Computed values

1. 40 nm of Si with 5×10²⁰ cm⁻³ As on 1×10¹⁸ cm⁻³ B, after 0.0013 s at 1250 °C with 5 times the interstitials: r2SCAN solubility by mass action in a pair-diffusion simulation active surface dopant concentration N_s 24.0 10¹⁹ cm⁻³
2. Ba3AlSnF5 (space group P63mc): r2SCAN theoretical density 4.80 g/cm3, signed distance to the hull of all other phases (positive above) 55 meV per atom, cohesive energy E_c 4.92 eV atom⁻¹